DFT results

PBEsol predicts that RbH8InN4 (P4/n) (-0.75% biaxial strain in the (001) plane) has a strain perpendicular to the (001) plane of 0.578 %. PBEsol gives β-Sn ((001) biaxial strain, ε = -2%) a strain perpendicular to the (001) plane of 1.153 %. PBEsol gives Sn3Sr2BaO9 (#123) ((001) biaxial strain, ε = -1.6%) a strain perpendicular to the (001) plane of 0.932 %. PBE predicts that Zn4CdTe5 (#119) ((001) biaxial strain, ε = +1.5%) has a strain perpendicular to the (001) plane of -1.684 %. LDA predicts that Ag6InSn (P4/mmm) (+1% biaxial strain in the (001) plane) has a strain perpendicular to the (001) plane of -1.612 %. PBEsol gives TaTiBa2O6 (#123) ((001) biaxial strain, ε = +1%) a strain perpendicular to the (001) plane of -0.616 %. r2SCAN predicts that MoWGeSi3 (#99) ((001) biaxial strain, ε = -2%) has a strain perpendicular to the (001) plane of 0.806 %. PBE predicts that Sr2AsH (#123) ((001) biaxial strain, ε = -1%) has a strain perpendicular to the (001) plane of 0.199 %.